DFT results

[r2SCAN+rVV10] vacuum-separated ZrO2 (011) slab containing 3 cation planes and constructed from the nonpolar orthorhombic structure (space group Pbcn), Miller indices referred to a 5.0 × 5.6 × 5.2 Å cell, clean surface (remark: not checked against measurements): energy of the parent bulk crystal relative to the bulk monoclinic (P21/c) phase = 142.5 meV per cation
[HSE06 on r2SCAN+rVV10 geometries] T-phase (P42/nmc) Hf0.5Zr0.5O2 (001) film with 6 layers of metal ions and vacuum on both sides, indices in the a, b, c = 3.6, 3.6, 5.2 Å setting, Hf/Zr alternating plane by plane, after adsorption of 1 HCl per side per 26 Å² cell (remark: not checked against measurements): energy of the parent bulk crystal relative to the bulk monoclinic (P21/c) phase = 124.3 meV per cation
[r2SCAN+rVV10] free-standing (011) slab of polar orthorhombic (Pca21) HfO2 with 8 cation layers, polar axis along c, 3 O per surface replaced by 2 F each, per 37 Å² cell (remark: not checked against measurements): energy of the parent bulk crystal relative to the bulk monoclinic (P21/c) phase = 44.8 meV per cation, E_vac at the face with positive polarisation charge referenced to E_vac at the face with negative polarisation charge = -1.15 eV